RbCl₂F in Cm by PET-MAD-S 1.6 (machine-learned potential) → volume 31.2 Å³ per atom
LaRhPdGa2 in P4/nmm, (100) surface, 6.5 Å film by DFT-r2SCAN → surface energy 1.29 J/m²
Co2Cu2Al in I4/mmm, (001) surface, 7.1 Å film by SevenNet-l3i5 (machine-learned potential) → surface energy 1.04 J/m²
Zn2SSe in Pmc21, Al substituting for Zn (site 3 of 4), 1 in 16 by r2SCAN+SOC → substitution energy 1.35 eV
CoAuIn(112̄0) surface in P3m1, 6.7 Å thick film by DFT-HSE06 → calculated band gap 0.00 eV
MnFe₂Ni₃ in Amm2 by MEAM (force field) → shear modulus (Hill average) 67.10 GPa, Young's modulus (Hill average) 177.9 GPa, Poisson's ratio (Hill average) 0.326, longitudinal speed of sound in a polycrystal 5.626 km/s, transverse speed of sound in a polycrystal 2.859 km/s, elastic Debye temperature 421.9 K
MgIn2S2Te2 in C2 by DFT-PBEsol → volume 29.8 Å³ per atom
MgHfSb(001) surface in P4/nmm, 7.3 Å thick film by PET-MAD-S 1.6 (machine-learned potential) → surface energy 0.69 J/m²
LaNi₉In₂ in P4/mbm by PBEsol+SOC → net moment 0.12 μB per atom
LaAlGeO₅ in C2/c by SevenNet-l3i5+D3(BJ) (machine-learned potential) → volume 12.0 Å³ per atom
CrCo₂In Heusler alloy, substitutional Ag impurity at the In site, on 1 of 8 sublattice sites by DFT-PBEsol → lattice constant a 5.870 Å, mean distance from the doped site to its 8 nearest neighbours 2.538 Å, change in volume per atom -0.774 %
CsYMnBr6 in P312, (11-20) surface, 7.0 Å film by DFT-HSE06 → ionization potential 7.63 eV